Computed values

Sr2HfPbO6 (space group Fm-3m), at 3 GPa | DFT-PBEsol | electron effective mass 0.33 m_e
NbWO4 (space group Cmmm) | DFT-PBE | longest W bond length in the first coordination shell 2.049 angstrom
PbSnO2 (space group Cmc2_1), at 4.5 GPa | PBE+rVV10L (remark: doubtful) | orientationally averaged effective hole mass (harmonic average) 2.083 m_e
Ta2Si2CGe3 (space group Cmm2) | DFT-PBE (remark: doubtful: it includes the strain energy of another functional's geometry) | formation energy 0.26 eV atom⁻¹